Si(100)-(2×1), with one F on each dimer atom, N atom (bonded to 2 C and Zr; one of 3 alike) of intact adsorbed Zr(NMe2)4, coverage 0.85 per nm²; r²SCAN+rVV10 (remark: at best metastable, as a reacted form is lower); bond length N-C: 1.45 Å; bond length N-Zr: 2.07 Å; height above the adsorbate-free surface's top heavy atom: 3.4 Å
clean Ir(111), N atom (bonded to 2 C and Ta) of intact adsorbed Ta(NtBu)(NEt2)3, adsorbed at a surface density of 0.63 × 10¹⁴ per cm²; r²SCAN+rVV10; bond length N-C: 1.46 Å; bond length N-Ta: 2.03 Å; height above the adsorbate-free surface's top heavy atom: 3.9 Å
hydroxylated anatase TiO2(001), with 4.7 terminal OH per nm², N atom (in C8H24N4Ta; bonded to 2 C and Ta; one of 4 alike) of the adsorbed product of the step O-H* + Ta(NMe2)5 → O-Ta(NMe2)4* + HNMe2, coverage 0.78 per nm²; r²SCAN+rVV10 (remark: the real surface's full reconstruction is left out; the product may have lower forms); bond length N-C: 1.45 Å; bond length N-Ta: 1.95 Å; height above the adsorbate-free surface's top heavy atom: 2.5 Å
bare monoclinic ZrO2(-111), N atom (bonded to 2 C and Sn, and to Zr of the surface; one of 2 alike) of intact adsorbed Sn(NMe2)4, coverage 0.75 per nm²; r²SCAN+rVV10; bond length N-C: 1.47 Å; bond length N-Sn: 2.17 Å; bond length N-Zr (to the surface): 2.31 Å; height above the adsorbate-free surface's top heavy atom: 1.4 Å
bare monoclinic HfO2(-111), N atom (bonded to 2 C and Zr, and to Hf of the surface; one of 2 alike) of intact adsorbed Zr(NMe2)4, coverage 0.76 per nm²; r²SCAN+rVV10; bond length N-C: 1.46 Å; bond length N-Zr: 2.25 Å; bond length N-Hf (to the surface): 2.28 Å; height above the adsorbate-free surface's top heavy atom: 1.4 Å
(100)-oriented Si0.5Ge0.5 with a bare surface (tilted dimers, p(2×2) superstructure), N atom (in C6H18N3Sn; bonded to 2 C and Sn, and to Si of the surface) of reacted Sn(NMe2)4 (split into C6H18N3Sn (on Ge and Si) and C2H6N (on Si)), adsorbed at a surface density of 0.82 × 10¹⁴ per cm²; r²SCAN+rVV10 (remark: one random arrangement of the alloy; other products may be lower); bond length N-C: 1.48 Å; bond length N-Sn: 2.36 Å; bond length N-Si (to the surface): 1.88 Å; height above the adsorbate-free surface's top heavy atom: 1.2 Å
α-aluminum(III) oxide, C_{O}–N_{O} pair, q = +1, point group C1; HSE06 at r²SCAN's lattice (remark: the ground state's spin is unsure); bond length N-C (at the defect): 1.370 Å